a missing Cu atom in amorphous Cu₅₀Zr₅₀ (mean of the per-site values) was studied in r2SCAN meta-GGA (remark: not checked against measurements; a learned potential made the glass; sites were chosen for an easy hop of the host's atom), where its E_m (adjacent Cu atom into the vacancy) equals 0.85 eV.